Computed values

According to r2SCAN, Ba3SiS (P3m1) (external pressure of 2 GPa) has an atomic volume of 35.2 Å3/atom.